Simulation summary

## K2NaSbO4 (space group I-4)
DFT (LDA) results
remark: doubtful: it relaxed to a cell whose proportions differ from the given one's by over 8%
formation energy: -1.80 eV/atom